Calculated properties

| formula | symmetry | case | theory | result | measured |
|---|---|---|---|---|---|
| Co3Pt | P21/m | - | r2SCAN meta-GGA | density 12.75 g/cm³; atomization energy per atom 4.99 eV per atom; electronic DOS g(E_F) 0.812 per eV per atom | - |
| HgBeF4 | Cmcm | - | r2SCAN meta-GGA | density 6.41 g/cm³; energy above the convex hull of competing phases 20 meV/atom; atomization energy per atom 3.83 eV per atom | - |
| Zn5Ga16Ge3As24 | P2 | - | r2SCAN meta-GGA | density 5.29 g/cm³; energy above the convex hull of competing phases 20 meV/atom; atomization energy per atom 3.13 eV per atom; electronic DOS g(E_F) 0.17 per eV per atom | - |
| Tc3RuO | P-3m1 | no spin | r2SCAN meta-GGA | density 10.28 g/cm³; atomization energy per atom 6.08 eV per atom; electronic DOS g(E_F) 0.551 per eV per atom | - |
| MgHfTi2 | P-3m1 | - | r2SCAN meta-GGA | density 6.28 g/cm³; energy above the convex hull of competing phases 82 meV/atom; atomization energy per atom 4.29 eV per atom; electronic DOS g(E_F) 0.77 per eV per atom | - |
| Sn(OH)F | P212121 | - | r2SCAN+rVV10 | density 4.64 g/cm³; energy above the convex hull of competing phases 26 meV/atom; atomization energy per atom 4.04 eV per atom | - |
| yttrium dialuminide | Fd-3m | - | DFT (PBEsol) | density 3.99 g/cm³; energy above the convex hull of competing phases -82 meV/atom; electronic DOS g(E_F) 0.70 per eV per atom | density = 3.933 g/cm³ (X-ray density) |
| Cs2La4Th2Ge5Se7 | P1 | - | DFT (PBEsol) | density 5.87 g/cm³; energy above the convex hull of competing phases 136 meV/atom | - |
| Bi6MoO9Cl6 | P21/m | - | r2SCAN+D4 | density 7.26 g/cm³; energy above the convex hull of competing phases 10 meV/atom | - |
| Al7O2 | P-3m1 | - | r2SCAN+rVV10 | density 3.04 g/cm³; atomization energy per atom 4.70 eV per atom; electronic DOS g(E_F) 0.268 per eV per atom | - |
| Cr2RhPt2 | I4/mmm | - | r2SCAN meta-GGA | density 14.00 g/cm³; energy above the convex hull of competing phases 60 meV/atom; atomization energy per atom 5.08 eV per atom; electronic DOS g(E_F) 0.55 per eV per atom | - |
| Na5PS4Br2 | Amm2 | - | r2SCAN+rVV10 | density 2.44 g/cm³; energy above the convex hull of competing phases 59 meV/atom; atomization energy per atom 3.29 eV per atom | - |
| barium metaborate | Pbcn | - | r2SCAN meta-GGA | density 3.75 g/cm³; energy above the convex hull of competing phases 9 meV/atom; atomization energy per atom 6.57 eV per atom | BaB2O4 (β, R3c): density = 3.85 g/cm³ (calculated from X-ray cell, X-ray diffraction) |
| SrZnHf2O6 | P-1 | - | r2SCAN meta-GGA | density 7.42 g/cm³; atomization energy per atom 6.51 eV per atom | - |
| Y8Ge5Sb | I-4 | - | r2SCAN+rVV10 | density 5.68 g/cm³; energy above the convex hull of competing phases 17 meV/atom; atomization energy per atom 5.18 eV per atom; electronic DOS g(E_F) 0.58 per eV per atom | - |
| BaCaNi3Ge2 | Pmma | - | r2SCAN meta-GGA | density 5.91 g/cm³; energy above the convex hull of competing phases 44 meV/atom; atomization energy per atom 4.13 eV per atom; electronic DOS g(E_F) 0.53 per eV per atom | - |